DFT results

We ran vdW-DF-C09 on Sc4BiSb3Se4 (#107) and found that its computed VBM–CBM gap is 0.0 eV.
When Ti4AuZn (#123) (lattice parameters set to Ti4NiZn values) is calculated with HSE, the computed VBM–CBM gap is 0.0 eV.